DFT results

## Ge_Al at the Σ3 (111)[1-10] STGB in CsCl-type NiAl, one solute atom per 0.57 nm²
r²SCAN results
remark: not checked against measurements
segregation energy from a substitutional site in bulk NiAl (negative if bound) (most stable site): -0.32 eV